Simulation summary

Compound	Space group	Theory	Energy gap E<sub>g</sub> including the 4f states at the r2SCAN+U level [eV]
BeEuCaO<sub>3</sub>	C2/m	r²SCAN+U, with Eu²⁺ and U = 5 eV	2.33
Eu<sub>2</sub>TeI<sub>2</sub>	P-3m1	r²SCAN+U, with Eu²⁺ and U = 5 eV	1.88